Computed values

BEEF-vdW predicts that La3YO in Pm-3m has a formation energy of -1.17 eV per atom.
PET-OMat-S (machine-learned potential) gives TiHfSi in Ima2, #46 a formation energy of -0.69 eV per atom.
PET-OMat-S (machine-learned potential) gives CaEu2La3Zn3In3 in Imm2 a formation energy of -0.40 eV per atom.
SG4 predicts that Pt3Nb2Ta in P4/mmm, #123 has a formation energy of -0.67 eV per atom.
r²SCAN predicts that Zn2Mg3Cu in Amm2, #38 has a formation energy of -0.06 eV per atom.
HSE06 predicts that SnCuIr2 in Fm-3m, #225 has a formation energy of -0.15 eV per atom.
TM gives Mg3Ba3SbAs2H3 in R3, #146 a formation energy of -0.86 eV per atom.
r²SCAN predicts that CaSe3 in Aea2, #41 has a formation energy of -1.04 eV per atom.